Computed values

Within optB88-vdW//r2SCAN+rVV10, the reaction RuO4 → RuO3* + O* on bare (0001) face of ruthenium (cell footprint 1.01 nm²) (remark: not checked against measurements; its electronic state is in doubt; other bonds change too; the path was followed in a higher electronic state) is found to have a ΔEr for forming the adsorbed products from the non-interacting reactants, with the surface annealed of -4.86 eV.
An O atom (bonded to 2 In, 1 Ga and 1 Zn at 1.86 to 2.35 Å) in amorphous In-Ga-Zn-O (In:Ga:Zn = 2:1:3) (no defects, quench #1) was studied in r²SCAN (remark: such values missed their lab check; a learned potential made the glass), where its oxygen-17 quadrupolar coupling C_Q equals -3.31 MHz and its EFG tensor asymmetry equals 0.84.
Within PBE0-D3(BJ)/SMD//B3LYP-D4, HF2⁻-mediated cleavage of the Si–O bond of SiF2-O in cyclic SiF2O(SiH2O), a molecular model of strained SiO2, in water (3 additional explicit water molecules, 1 M etchant, associative mechanism) (remark: this method missed its lab check) is found to have a relative Gibbs energy of the pre-reactive complex (25 °C, separated reactants as zero) of 29.7 kJ mol⁻¹, a ΔG of the first intermediate (adduct) vs. separated reactants at 25 °C of -38.4 kJ mol⁻¹, a Gibbs free energy of TS2 (2 H transfers) relative to the separated reactants at 25 °C of -36.7 kJ mol⁻¹, a Gibbs free energy change from the separated reactants to the second intermediate, an adduct, at 25 °C of -53.8 kJ mol⁻¹, a Gibbs energy of the third transition state relative to the separated reactants (Si-F forms, Si-O breaks and 4 H transfers, 25 °C) of -11.1 kJ/mol and a ΔGPC relative to isolated reactants (T = 25 °C) of -134.7 kJ mol⁻¹.
Within RPBE on rescaled r2SCAN geometries, a free-standing 2.95 nm thick (110) film of cubic RhAl (rhodium aluminide) (space group Pm-3m, No. 221) (14-layer slab at 300 K, current in the [001] direction) (remark: not checked against measurements) is found to have a width-normalised Sharvin conductance GSh/W of 19.1 G₀/nm, a ballistic Landauer conductance per cross-sectional area G/A of 0.495 ×10¹⁵ S/m², a Sharvin conductance per unit area relative to the bulk value of 1.03 and a relative conductivity σ/σ_bulk (constant-τ approximation, same τ for both) of 0.885.
Within RPBE on rescaled rev-vdW-DF2 geometries, the Ge_Si defect 1.4 Å beneath the Si-terminated MnP-type RhSi(011) surface (axes chosen so that b < a < c) (remark: the same calculation in rev-vdW-DF2 missed its lab check on pure metals) is found to have a substitution energy of Ge for Si relative to bulk Ge and bulk Si of 0.65 eV and an energy of segregation from the corresponding site 4.2 Å deep to this site (negative if favorable) of -0.03 eV.
A Zn atom (neighbours O at 1.98, 2.00, 2.01 and 2.06 Å; H at 1.84 Å; nearest metal In at 2.91 Å; 1.84 Å from the defect) at interstitial H (charge 0; as H on metal; nearest metals Zn at 1.8 Å, In at 2.3 Å, In at 2.8 Å, Zn at 3.0 Å and Ga at 3.1 Å) in amorphous In-Ga-Zn-O (In:Ga:Zn = 3:1:2) was studied in LAK on r2SCAN geometries (remark: a learned potential made the glass; the structure isn't a minimum in HSE06; this form is never the stable one in HSE06), where its spin-up minus spin-down s-electron count in the atomic PAW sphere equals -0.011 electrons, its atomic p spin population (PAW sphere) equals -0.007 electrons and its spin-up minus spin-down d occupation in the atom's PAW sphere equals 0.054 electrons.
Within RPBE//r2SCAN+rVV10, the etch step *Zr + *OH + HCl(g) + H2O(g) → *Zr-Cl + H2O(g) + H2O(g) (HCl turning OH into H2O, with H2O as the proton's relay) on hydroxyl-terminated monoclinic-phase ZrO2(-111) carrying 4.5 bridging OH groups per nm² (simulation cell with a 1.33 nm² cross-section parallel to the surface) (remark: not checked against measurements; a better way to the gas may need less) is found to have a ΔE_des for both gaseous products of 1.08 eV.
Within r²SCAN, a Ga atom (bonded to 5 O; to 4 O without the defect; 3.14 Å from the defect) at an O vacancy holding one H (charge -1; as H on metal; the missing O was bonded to 2 Ga and 1 Zn; nearest metals In at 1.8 Å, Zn at 2.1 Å, Ga at 2.7 Å, In at 3.0 Å and Ga at 3.1 Å) in amorphous In-Ga-Zn-O (In:Ga:Zn = 1:1:2) (remark: such values missed their lab check; a learned potential made the glass; it may ionize in a larger cell; metals trap two of the electrons, and in HSE06 such forms are almost never as stable as charge +1) is found to have a quadrupole interaction constant C_Q of the ⁷¹Ga nucleus of 17.1 MHz and an EFG tensor asymmetry of 0.20.
Within ωB97M-V//ωB97X-D3(BJ), gaseous Zn(OiPr)2 (name: diisopropoxozinc) is found to have an O 2p character of the vertically ionized orbital of 74 %, a C 2p character of the vertically ionized orbital of 17 % and an rms radius of the hole orbital for vertical ionization of 1.5 Å.
The reaction O-SiH(NMe2)2* + H → O-SiH(NMe2)(NMeCH2)* + H2 (hydrogen abstraction by a radical; following O-H* + SiH(NMe2)3 → O-SiH(NMe2)2* + HNMe2; the grafted Si is bonded to one O of the surface) on α-cristobalite SiO2(101) with 4.9 single silanols per nm² (1.63 nm² cell) was studied in r2SCAN+rVV10, where its d(H–H) at the TS (bond formed) equals 1.02 Å, its transition-state interatomic distance of the C–H bond broken in the reaction equals 1.28 Å and its lower bound on the TS imaginary frequency equals 1058 cm-1.
Within PBEsol (partly with r2SCAN force constants) + T-matrix and Boltzmann transport, Sc on Zn's site in wurtzite ZnO (space group P63mc) (charge +1, no free-carrier scattering, 1e20 defects/cm³, averaged over directions) (remark: the same calculation in r2SCAN missed its lab check on dopants that give free carriers; the defect's scattering is probably a little low) is found to have a reduction in lattice thermal conductivity at 300 K of 12 % and a Δ(1/κ) at 300 K of 3.1 m K/kW.
a silicon dangling bond (three carbon neighbors) with added fluorine near the interface between Al2O3 and the (0001) face of 4H-SiC (0.9 Å from the Al2O3/4H-SiC(0001) Si-face interface (interface 1), on the 4H-SiC side) was studied in HSE (remark: one site in one model; shallow levels aren't counted; a lower structure may be missing), where its stable charge state q for all Fermi levels in the 4H-SiC gap equals 0.00 e.